First-principles data

Ti replacing Ga near the interface of an amorphous HfO2 layer on amorphous InGa3Zn2O8, d = 0.5 Å from interface 2 into a-InGa3Zn2O8, local coordination 4 × O by HSE06 (remark: one site in one model; shallow levels aren't counted; includes a wider rearrangement of the stack) → charge state stable throughout the band gap of amorphous InGa3Zn2O8 1 e